DFT results

MgCp2 adsorbed on bare cubic TaN(100), distorted, coverage 0.65 per nm², intact / rev-vdW-DF2 (remark: partly dissociated, with a bond stretched by over 18%; the thin slab distorts; the surface is metastable, as it has a lower form) / shortest bond from adsorbate C to surface Ta 2.30 Å